DFT results

According to DFT (r2SCAN), Nb$_{5}$Fe$_{6}$Al (No. 71) has a Nb 4d projected DOS at the Fermi level (states/eV per Nb atom) of 0.71, a Fe 3d projected DOS at the Fermi level (states/eV per Fe atom) of 0.59 and an Al 3p projected DOS at the Fermi level (states/eV per Al atom) of 0.32. According to DFT (r2SCAN), Ca$_{2}$PdRuO$_{6}$ (No. 12) has a Ca 3d projected DOS at the Fermi level (states/eV per Ca atom) of 0.007, a Pd 4d projected DOS at the Fermi level (states/eV per Pd atom) of 0.27, a Ru 4d projected DOS at the Fermi level (states/eV per Ru atom) of 0.36 and an O 2p projected DOS at the Fermi level (states/eV per O atom) of 0.069. At the DFT (r2SCAN) level, Y$_{3}$Zn$_{8}$In (No. 160) shows an Y 4d projected DOS at the Fermi level (states/eV per Y atom) of 1.12, a Zn 3d projected DOS at the Fermi level (states/eV per Zn atom) of 0.012, an In 5s projected DOS at the Fermi level (states/eV per In atom) of 0.073 and an In 5p projected DOS at the Fermi level (states/eV per In atom) of 0.28. According to r²SCAN+rVV10, La2ZnSnBi3 (P-4m2) has a La 5d projected DOS at the Fermi level (states/eV per La atom) of 0.31, a La 4f projected DOS at the Fermi level (states/eV per La atom) of 0.099, a Zn 3d projected DOS at the Fermi level (states/eV per Zn atom) of 0.009, a Sn 5s projected DOS at the Fermi level (states/eV per Sn atom) of 0.073, a Sn 5p projected DOS at the Fermi level (states/eV per Sn atom) of 0.58 and a Bi 6s projected DOS at the Fermi level (states/eV per Bi atom) of 0.011. According to DFT (r2SCAN), Nb5WMo6 (Immm) has a Nb 4d projected DOS at the Fermi level (states/eV per Nb atom) of 0.34, a W 5d projected DOS at the Fermi level (states/eV per W atom) of 0.30 and a Mo 4d projected DOS at the Fermi level (states/eV per Mo atom) of 0.51. At the DFT (r2SCAN) level, MgPdAg (Cm) shows a Pd 4d projected DOS at the Fermi level (states/eV per Pd atom) of 0.11 and an Ag 4d projected DOS at the Fermi level (states/eV per Ag atom) of 0.029. At the DFT (r2SCAN) level, Zr$_{3}$Fe$_{8}$Al (No. 160) shows a Zr 4d projected DOS at the Fermi level (states/eV per Zr atom) of 0.41, a Fe 3d projected DOS at the Fermi level (states/eV per Fe atom) of 0.37 and an Al 3p projected DOS at the Fermi level (states/eV per Al atom) of 0.36. According to DFT (r2SCAN), CoNi$_{4}$Rh$_{4}$ (No. 139) has a Co 3d projected DOS at the Fermi level (states/eV per Co atom) of 0.56, a Ni 3d projected DOS at the Fermi level (states/eV per Ni atom) of 1.08 and a Rh 4d projected DOS at the Fermi level (states/eV per Rh atom) of 0.97.